Crystal & Case & Theory & Remark & Electron affinity (from the bulk band edge, face with the higher vacuum level) [eV] & Electron affinity (from the bulk band edge, face with the lower vacuum level) [eV] \\
\hline
a free-standing (011) film of 5 cation layers cut from antipolar orthorhombic (Pbca) Hf0.5Zr0.5O2 & indexed on a 10.0 × 5.2 × 5.1 Å cell, Hf and Zr in alternate planes, bare & r2SCAN+rVV10 & not checked against measurements; it may have no barrier to the lower form; only metastable; the k-mesh can miss a band edge & 2.64 & 2.07 \\